Compound  Symmetry  System  Theory  Remark  Result
Na  No. 229  shear strain of +3.38% between the [110] and [001] directions  EAM (force field)  -  energy relative to the unstrained cell 0.787 meV/atom; shear stress 0.190 GPa
zinc-blende ZnSe  F-43m  -2% biaxial strain in the (001) plane  PBE  -  energy relative to the unstrained cell 4.513 meV/atom; mean in-plane stress, positive in tension -1.562 GPa
α-Al  -  biaxially strained by -0.8% in the (111) plane  EAM (force field)  -  energy relative to the unstrained cell 0.820 meV/atom; mean in-plane stress, positive in tension -0.991 GPa
Be2MgN2  No. 164  uniaxial [0001] strain of +0.5%  PBEsol  -  energy relative to the unstrained cell 0.171 meV/atom; uniaxial stress, positive in tension 1.961 GPa
2H-SiC  No. 186  biaxially strained by -0.8% in the (11-20) plane  r2SCAN+D4  -  energy relative to the unstrained cell 2.611 meV/atom; mean in-plane stress, positive in tension -4.809 GPa
MgO  Fm-3m  +6.75% shear strain between [001] and [110]  r2SCAN+rVV10  -  energy relative to the unstrained cell 20.76 meV/atom; shear stress 10.75 GPa
zincblende ZnS  -  biaxially strained by +2.4% in the (001) plane  Stillinger-Weber (force field)  -  energy relative to the unstrained cell 5.802 meV/atom; mean in-plane stress, positive in tension 2.020 GPa
AlB2N3  No. 119  +1% biaxial strain parallel to (100), zero out-of-plane strain  LDA  -  energy relative to the unstrained cell 3.421 meV/atom; mean in-plane stress, positive in tension 8.129 GPa
Al2BAs3  No. 119  biaxially strained by -1.5% in the (110) plane  PBEsol+D3(BJ)  -  energy relative to the unstrained cell 3.896 meV/atom; mean in-plane stress, positive in tension -2.208 GPa
zinc-blende AlP  F-43m  -2% biaxial strain in the (001) plane  PBE  -  energy relative to the unstrained cell 6.984 meV/atom; mean in-plane stress, positive in tension -2.704 GPa
wurtzite AlN  -  +2.4% strain along [1-100], no Poisson relaxation  MEAM (force field)  -  energy relative to the unstrained cell 5.899 meV/atom; uniaxial stress, positive in tension 7.242 GPa
antifluorite Rb2Te  No. 225  uniaxial [001] strain of -3%  LDA  -  energy relative to the unstrained cell 2.392 meV/atom; uniaxial stress, positive in tension -0.477 GPa
cristobalite-type BPO4  -  biaxially strained by +1.5% in the (001) plane  PET-OMat-S (machine-learned potential)  -  energy relative to the unstrained cell 1.384 meV/atom; mean in-plane stress, positive in tension 1.320 GPa
BN  No. 216  biaxially strained by -3% in the (001) plane  GFN1-xTB (tight binding)  -  energy relative to the unstrained cell 29.64 meV/atom; mean in-plane stress, positive in tension -28.08 GPa
D022 Ga3Nb  -  +1.5% biaxial strain parallel to (001), zero out-of-plane strain  r2SCAN  -  energy relative to the unstrained cell 7.718 meV/atom; mean in-plane stress, positive in tension 5.042 GPa
B1 SrSe  -  +3% biaxial strain parallel to (001), zero out-of-plane strain  PBEsol  -  energy relative to the unstrained cell 17.70 meV/atom; mean in-plane stress, positive in tension 2.980 GPa
NaInO2  R-3m  -1.5% uniaxial strain along [0001]  PBE+D4  -  energy relative to the unstrained cell 1.323 meV/atom; uniaxial stress, positive in tension -1.953 GPa
HfPtSi  F-43m  +0.75% biaxial strain in the (111) plane  SevenNet-l3i5 (machine-learned potential)  -  energy relative to the unstrained cell 1.133 meV/atom; mean in-plane stress, positive in tension 1.282 GPa
γ-LiBO2  -  biaxially strained by +1.5% in the (001) plane  PW91  -  energy relative to the unstrained cell 2.057 meV/atom; mean in-plane stress, positive in tension 3.267 GPa
NiAs-type SnPt  No. 194  -3.6% biaxial strain parallel to (0001), zero out-of-plane strain  CHGNet 0.3.0 (machine-learned potential)  doubtful: it relaxed to a cell whose proportions differ from the given one's by over 8%  energy relative to the unstrained cell 46.40 meV/atom; mean in-plane stress, positive in tension -11.03 GPa
cassiterite (SnO2)  -  biaxially strained by -3% in the (001) plane  MACE-MPA-0+D3(BJ) (machine-learned potential)  -  energy relative to the unstrained cell 20.56 meV/atom; mean in-plane stress, positive in tension -9.304 GPa
Ca3NSb  Pm-3m  +1.6% uniaxial strain along [001]  PET-OMAD-S (machine-learned potential)  -  energy relative to the unstrained cell 2.093 meV/atom; uniaxial stress, positive in tension 1.866 GPa
δ-Ni2Al3  No. 164  uniaxial [0001] strain of +2%  EAM (force field)  -  energy relative to the unstrained cell 1.617 meV/atom; uniaxial stress, positive in tension 1.617 GPa
diamond (C)  -  uniaxial [001] strain of +0.8%  PET-OMAD-S (machine-learned potential)  -  energy relative to the unstrained cell 1.092 meV/atom; uniaxial stress, positive in tension 7.563 GPa